the palladium platinum selenide Pd<sub>3</sub>PtSe<sub>8</sub> (No. 148) was studied in DFT (LDA) (remark: doubtful: it includes the strain energy of another functional's geometry), where its formation energy referenced to the Pbca phases of PdSe<sub>2</sub> and PtSe<sub>2</sub> equals -2.376 meV atom⁻¹.